CdHf4C3 (P63/mmc, no. 194) / DFT-r2SCAN / spin polarisation of the current, negative for the minority spin: 0.00 % / lowest plasma frequency of any direction: 1.77 eV / highest plasma frequency of any direction: 4.14 eV / resistivity times mean free path: 24.7 10⁻¹⁶ Ω m² / resistivity times mean free path, along the best axis: 18.5 10⁻¹⁶ Ω m² / resistivity times mean free path, along the worst axis: 76.7 10⁻¹⁶ Ω m²